ScRhNiZn (F-43m) by TM => near-Fermi-level density of states (DOS, window half-width ≈ 0.4 eV) 0.475 states/eV per atom
Mn2Pt3Ni5 (P4/mmm) by hybrid DFT (HSE06) => near-Fermi-level density of states (DOS, window half-width ≈ 0.4 eV) 0.389 states/eV per atom, spin polarization near the Fermi level -42.13 %, maximum local spin moment 3.912 μB
CaPt3B (P4mm) by DFT (PBEsol) (remark: doubtful) => near-Fermi-level density of states (DOS, window half-width ≈ 0.4 eV) 0.362 states/eV per atom
La8As5S3 (R-3m) by DFT (PBEsol) => near-Fermi-level density of states (DOS, window half-width ≈ 0.4 eV) 0.347 states/eV per atom, modulus of rigidity (Hill average) 44.21 GPa, E_VRH 111.4 GPa, single-crystal elastic constant C11 133.8 GPa, single-crystal elastic constant C12 41.04 GPa, single-crystal elastic constant C13 58.05 GPa
IrRhCoAl3 (P4mm), substitutional Ag on the Ir site (Ag_Ir), substituted fraction x = 1/4 by vdW-DF-cx => near-Fermi-level density of states (DOS, window half-width ≈ 0.4 eV) 0.375 states/eV per atom, spin polarization near the Fermi level 9.23 %, net spin magnetic moment per cell 1.997 μB, maximum local spin moment 0.526 μB
MgSc4Zr (P4/mmm), substitutional Lu on the Sc site (Lu_Sc) (next to 8 Sc and 4 Zr), substituted fraction x = 1/16 by hybrid DFT (HSE06) => near-Fermi-level density of states (DOS, window half-width ≈ 0.4 eV) 1.033 states/eV per atom
HfCoSi (Pnma), substitutional Au on the Co site (Au_Co), substituted fraction x = 1/8 by AM05 => near-Fermi-level density of states (DOS, window half-width ≈ 0.4 eV) 0.672 states/eV per atom
Fe5Ni7 (C2/m) by DFT (PBEsol) => near-Fermi-level density of states (DOS, window half-width ≈ 0.4 eV) 1.013 states/eV per atom, spin polarization near the Fermi level -39.60 %, modulus of rigidity (Hill average) 93.80 GPa, E_VRH 245.6 GPa, maximum local spin moment 2.627 μB, ν_VRH 0.309
BaSrMgTaO6 (F-43m), neutral Mg antisite on the Sr site (Mg_Sr), 40-atom supercell by DFT (PBEsol) => near-Fermi-level density of states (DOS, window half-width ≈ 0.4 eV) 0.712 states/eV per atom
CaZn2Ga3 (P6/mmm), substitutional Al on the Zn site (Al_Zn), substituted fraction x = 1/12 by hybrid DFT (HSE06) => near-Fermi-level density of states (DOS, window half-width ≈ 0.4 eV) 0.299 states/eV per atom
InAlAs2 (Amm2) by hybrid DFT (HSE06) => near-Fermi-level density of states (DOS, window half-width ≈ 0.4 eV) 0.284 states/eV per atom
CaRuPtSi2 (I-4m2), substitutional Ga on the Si site (Ga_Si), substituted fraction x = 1/10 by optB88-vdW => near-Fermi-level density of states (DOS, window half-width ≈ 0.4 eV) 0.358 states/eV per atom